| crystal | system | theory | remark | harmonic wavenumber [cm-1] | anharmonic wavenumber (Morse estimate) [cm-1] | harmonic wavenumber with D in place of H [cm-1] |
|---|---|---|---|---|---|---|
| α-cristobalite SiO2(101) with 4.9 single silanols per nm² | band of the symmetric N-H stretch of NH2 bonded to Hf (one mode per cell) at the reacting site after the step O-HfBr3* + NH3 → O-HfBr2(NH2)* + HBr (earlier: HfBr4 binds at O-H and loses Br as HBr), 1.6 nm² cell | r2SCAN+rVV10 | such values missed their lab check in r2SCAN+rVV10; the product may have lower forms | 3477 | 3320 | 2514 |